Within HSE06, a (10-11) slab of Ce2N2Se [P-3m1, no. 164] (12.1 Å film) is found to have an average nearest-neighbor distance ⟨dNN⟩ of 2.332 Å, a slab thickness d between the centres of the outermost atoms of 10.85 Å and a minimum interatomic distance of 2.026 Å.